First-principles data

Within HSE06, tetragonal Al₃Co₄Nb (P4/mmm) is found to have a density of states within about 0.2 eV of the Fermi level of 0.244 states/eV per atom.

Within r²SCAN, In2Ga3As2Bi3 (Imm2) (on the lattice of In2Ga3As2Sb3) is found to have a density of states within about 0.2 eV of the Fermi level of 0.046 states/eV per atom.

Within HSE06, tetragonal Al₂Ag₅ (I4/mmm) is found to have a density of states within about 0.2 eV of the Fermi level of 0.208 states/eV per atom.

orthorhombic CrMo₃WC₅ (Amm2) was studied in MS-PBEl, where its density of states within about 0.2 eV of the Fermi level equals 0.223 states/eV per atom.

trigonal BiSnPd₂Au (P3m1) was studied in HSE06, where its density of states within about 0.2 eV of the Fermi level equals 0.289 states/eV per atom.

Pt4Se (P-421c) was studied in HSE06 (remark: doubtful: the average over energy may be far from the value at the Fermi level itself, and can even change the other way), where its density of states within about 0.2 eV of the Fermi level equals 0.326 states/eV per atom.

W2Ru5 (R-3m) (+2.4% biaxial strain in the (0001) plane) was studied in HSE06, where its density of states within about 0.2 eV of the Fermi level equals 0.798 states/eV per atom, its energy relative to the unstrained cell equals 28.71 meV/atom and its mean in-plane stress, positive in tension equals 13.51 GPa.

tetragonal Pt₃OsY₂Si₄ (P4̄m2) ((001) in-plane biaxial strain of -2.4%) was studied in r2SCAN-L, where its density of states within about 0.2 eV of the Fermi level equals 0.341 states/eV per atom.